Ba3SiCl2 (#71), (100) facet, 4.7 Å slab
functional: HSE06
remark: doubtful: it includes the strain energy of another functional's geometry
surface energy: 0.44 J/m2

ZrNi5B2 (#71), (010) facet, 15.2 Å slab
functional: r²SCAN
surface energy: 2.61 J/m2

BaRhTeO6 (#149), (11-20) facet, 10.5 Å slab
functional: WC
remark: doubtful: it includes the strain energy of another functional's geometry
surface energy: 1.03 J/m2

AgCrTe2 (R-3m), (11-20) surface, 7.9 Å film
functional: MACE-MPA-0 (machine-learned potential)
surface energy: 0.38 J/m2

YMnFeSi2 (#119), (100) facet, 5.8 Å slab
functional: PBEsol
surface energy: 2.36 J/m2

Ni2Sn (#194), (10-10) facet, 11.0 Å slab
functional: r²SCAN
surface energy: 1.57 J/m2

Ni3CuAl2 (#123), (110) facet, 8.2 Å slab
functional: PET-OMat-S (machine-learned potential)
surface energy: 1.64 J/m2

Sc5S2 (#15), (100) facet, 14.5 Å slab
functional: HISS
remark: doubtful: it includes the strain energy of another functional's geometry
surface energy: 1.55 J/m2

LaIr2In2 (#139), (100) facet, 8.6 Å slab
functional: HSE06
remark: doubtful: it includes the strain energy of another functional's geometry
surface energy: 1.10 J/m2

Na2MgSnSe4 (I-4), (100) surface, 6.9 Å film
functional: LDA
remark: doubtful: it includes the strain energy of another functional's geometry
surface energy: 0.43 J/m2

MgGa2SiN4 (#121), (100) facet, 11.4 Å slab
functional: N12
remark: doubtful: it includes the strain energy of another functional's geometry
surface energy: 3.26 J/m2

CoPdSb2 (#164), (10-10) facet, 17.1 Å slab
functional: PET-OMat-S (machine-learned potential)
surface energy: 0.77 J/m2

Rb2NaP (#194), (10-10) facet, 9.1 Å slab
functional: PET-OMAD-S (machine-learned potential)
surface energy: 0.33 J/m2

AgCu2Al (#59), (100) facet, 8.6 Å slab
functional: PET-OMat-S (machine-learned potential)
surface energy: 1.16 J/m2

Ti2Nb3Ru5 (#12), (100) facet, 6.5 Å slab
functional: HSEsol
remark: doubtful: it includes the strain energy of another functional's geometry
surface energy: 2.79 J/m2

Ti6CuGa2 (#189), (10-10) facet, 12.6 Å slab
functional: HSEsol
remark: doubtful: it includes the strain energy of another functional's geometry
surface energy: 2.41 J/m2